{"formula": "amorphous SiO2 surface with 4.1 OH groups per nm²", "case": "band of the O-H stretch of OH bonded to Hf (the lower in wavenumber of 2 such; one mode per cell) at the reacting site after the step O-H* + O-Hf(OH)3* → (O)2Hf(OH)2* + H2O (earlier: HfCl4 binds at O-H and loses Cl as HCl, then H2O replaces the grafted group's Cl with OH, releasing HCl (three times)), 1.5 nm² surface cell", "xc": "r²SCAN+rVV10", "remark": "such values missed their lab check in r2SCAN+rVV10; one small patch, and a learned potential made the glass; the product may have lower forms", "ω_harm [cm^-1]": 3831, "Morse-corrected vibrational frequency [cm^-1]": 3647, "harmonic wavenumber with deuterium substituted for hydrogen [cm^-1]": 2789}